formula & system & method & remark & formation energy per atom [eV/atom] \\
\hline
PtTa$_2$S$_4$Se$_2$ & sheet & DFT (r2SCAN) & doubtful: it includes the strain energy of another functional's geometry & -0.90 \\